Computed values

Within r2SCAN, amorphous SiO2/predominantly crystalline HfO2 with an oxide layer of 50% lutetium and 50% protactinium (remark: a learned potential made the glass) is found to have a Vt shift of 0.011 V, an additional thickness of 2.860 angstrom and a formation energy E_f per cation (crystalline oxide reference) of 0.152 eV. Within r2SCAN, amorphous SiO2/predominantly crystalline HfO2 with an oxide layer of 50% gadolinium and 50% phosphorus (remark: a learned potential made the glass) is found to have a Vt shift of -0.364 V, an additional thickness of 3.275 angstrom and a formation energy E_f per cation (crystalline oxide reference) of -0.752 eV.